Calculated properties

According to r2SCAN+rVV10, NF3 adsorbed on α-cristobalite SiO2(101) with 4.9 single silanols per nm² (coverage 0.61 per nm², intact) has a net Bader charge on the adsorbate of -0.01 e and a vacuum level shift on adsorption of 0.01 eV.
According to r2SCAN+rVV10, imidazole adsorbed on bare θ-TaN(0001), ending in Ta (molecular adsorption, coverage 1.12 nm⁻²) (remark: the surface is metastable, as it has a lower form) has a net Bader charge on the adsorbate of -1.68 e and a work function change on adsorption of -1.17 eV.
According to r2SCAN+rVV10, hexafluorobutadiene adsorbed on β-Si3N4(0001) with 6.0 OH and 6.0 NH per nm² (molecular adsorption, coverage 0.67 nm⁻²) (remark: the surface is metastable, as it has a lower form) has a net Bader charge on the adsorbate of -0.02 e and a vacuum level shift on adsorption of -0.16 eV.
At the r2SCAN+rVV10 level, CpH adsorbed on bare Ir(111) (molecular adsorption, coverage 0.98 nm⁻²) shows a net Bader charge on the adsorbate of -0.13 e and a work function change on adsorption of -1.00 eV.
At the rev-vdW-DF2 level, CH3NC adsorbed on Si/Ti-terminated C54-TiSi2(131) (axes a < b < c) shows a net Bader charge on the adsorbate of -1.25 e, a work function change on adsorption (one adsorbate per 1.11 nm²) of -0.20 eV and a highest harmonic wavenumber of the adsorbate of 3030 cm-1.
According to rev-vdW-DF2, cyclo[CCHCHCHCHCH]/Mo₃Si(110) adsorption system (Si-terminated surface) has a net Bader charge on the adsorbate of -0.84 e, a work function change on adsorption (one adsorbate per 1.35 nm²) of -0.59 eV and a highest harmonic wavenumber of the adsorbate of 3105 cm-1.
At the rev-vdW-DF2 level, CH₃NHC/Cu(111) shows a net Bader charge on the adsorbate of -0.23 e, a work function change on adsorption (one adsorbate per 0.9 nm²) of -1.15 eV and a highest harmonic wavenumber of the adsorbate of 3382 cm-1.
At the r2SCAN+rVV10 level, SiMe3(NMe2) adsorbed on hydroxylated bixbyite In2O3(111), with 3.4 bridging OH per nm² (coverage 0.56 per nm², intact) shows a net Bader charge on the adsorbate of 0.05 e and a vacuum level shift on adsorption of -0.22 eV.
At the r2SCAN+rVV10 level, TiCl₄ adsorbate on non-crystalline Ta₂O₅ with an areal density of 4.7 OH groups per nm² (molecular adsorption, coverage 0.79 nm⁻²) (remark: distant slab atoms move, so it may depend on the cell's size; one small patch, and a learned potential made the glass; the surface is metastable, as it has a lower form) shows a net Bader charge on the adsorbate of -0.13 e and a vacuum level shift on adsorption of 1.27 eV.
According to r2SCAN+rVV10, Cl₂ on F-terminated wurtzite ZnO(10-10), 11.9 F per nm² (molecular adsorption, coverage 0.75 nm⁻²) (remark: the surface is metastable, as it has a lower form) has a net Bader charge on the adsorbate of 0.02 e and a vacuum level shift on adsorption of -0.17 eV.
At the rev-vdW-DF2 level, CH₂C* on Si-terminated TiSi(210) (cell axes b < c < a) shows a net Bader charge on the adsorbate of -1.33 e, a work function change on adsorption (one adsorbate per 0.97 nm²) of -0.09 eV and a highest harmonic wavenumber of the adsorbate of 3053 cm-1.
According to r2SCAN+rVV10, BF₃/(2×1)-O/W(110) with half a monolayer of threefold-site O (molecular adsorption, coverage 0.88 nm⁻²) has a net Bader charge on the adsorbate of -0.01 e and a work function change on adsorption of 0.57 eV.
At the r2SCAN+rVV10 level, Cr(CO)₆ adsorbed on the clean Co(0001) surface (molecular adsorption, coverage 1.19 nm⁻²) shows a net Bader charge on the adsorbate of -1.55 e, a work function change on adsorption of 0.30 eV and a magnitude of the adsorbate's Hirshfeld spin moment of 0.41 μB.
According to rev-vdW-DF2, SiCl₂N(CH₃)₂ on Si-terminated hexagonal MoSi₂(10-11) has a net Bader charge on the adsorbate of -0.50 e, a work function change on adsorption (one adsorbate per 1.07 nm²) of -0.39 eV and a highest harmonic wavenumber of the adsorbate of 3051 cm-1.
According to r2SCAN+rVV10, Hf(OiPr)4 adsorbed on Mo(110), with half a layer of O in threefold hollows (2×1) (molecular adsorption, coverage 0.55 nm⁻²) has a net Bader charge on the adsorbate of 0.14 e and a work function change on adsorption of -0.82 eV.
According to r2SCAN+rVV10, AlMeCl2 adsorbed on Ru(0001), with a full layer of H in fcc hollows (molecular adsorption, coverage 0.99 nm⁻²) has a net Bader charge on the adsorbate of -0.01 e and a work function change on adsorption of 0.77 eV.
At the r2SCAN+rVV10 level, SO₂ adsorbed on hydroxylated anatase TiO₂(001) with 4.7 × 10¹⁴ terminal OH per cm² (molecular adsorption, coverage 0.78 nm⁻²) (remark: the real surface's reconstruction is left out) shows a net Bader charge on the adsorbate of -0.04 e and a vacuum level shift on adsorption of -0.10 eV.
According to r2SCAN+rVV10, SiBr₄ adsorbed on the hydrogen-terminated Si₀.₅Ge₀.₅(100) surface with a (2×1) dimer reconstruction and a single H on each dimer atom (molecular adsorption, coverage 0.82 nm⁻²) (remark: one random arrangement of the alloy) has a net Bader charge on the adsorbate of -0.01 e and a vacuum level shift on adsorption of -0.05 eV.
According to rev-vdW-DF2, atomic O adsorbed on Rh(211) precovered with 7.5 O per nm² (1.07 nm² cell) has a net Bader charge on the adsorbate of -0.69 e, a work function change on adsorption of 0.17 eV and a highest harmonic wavenumber of the adsorbate of 481 cm-1.
At the r2SCAN+rVV10 level, ZrCl4 adsorbed on bare Ta(110) (coverage 0.81 per nm², intact) (remark: partly dissociated, with a bond stretched by over 18%) shows a net Bader charge on the adsorbate of -1.78 e and a work function change on adsorption of -0.84 eV.
According to r2SCAN+rVV10, Si(nPr)Cl3 adsorbed on bare β-Mo2N(001) (coverage 0.69 per nm², intact) (remark: the surface is metastable, as it has a lower form; at best metastable, as a reacted form is lower in r2SCAN+rVV10; a bond of the surface opens) has a net Bader charge on the adsorbate of 0.03 e and a work function change on adsorption of -0.06 eV.
At the r2SCAN+rVV10 level, SiCl4 adsorbed on bare monoclinic ZrO2(001) (coverage 0.93 per nm², intact) (remark: the surface is metastable, as it has a lower form; at best metastable, as a reacted form is lower in r2SCAN+rVV10) shows a net Bader charge on the adsorbate of 0.09 e and a vacuum level shift on adsorption of 0.50 eV.
According to r2SCAN+rVV10, RuCp2 adsorbed on bare TiN(111), ending in Ti (molecular adsorption, coverage 1.08 nm⁻²) (remark: partly dissociated, with a bond stretched by over 18%; may include a change of the slab's magnetic state; the slab's magnetism is unchecked; the slab's magnetism is probably much exaggerated; at best metastable, as a reacted form is lower in r2SCAN+rVV10) has a net Bader charge on the adsorbate of -3.03 e, a work function change on adsorption of -1.35 eV and a magnitude of the adsorbate's Hirshfeld spin moment of 0.14 μB.
At the r2SCAN+rVV10 level, AlCl₃ adsorbed on the clean Ni(111) surface (molecular adsorption, coverage 1.20 nm⁻²) (remark: at best metastable, as a reacted form is lower in r2SCAN+rVV10) shows a net Bader charge on the adsorbate of 0.08 e, a work function change on adsorption of 0.56 eV and a magnitude of the adsorbate's Hirshfeld spin moment of 0.02 μB.